DFT (r2SCAN) predicts that Pb3Sn in P-4m2 has a net magnetic moment of 0.00 μB/atom.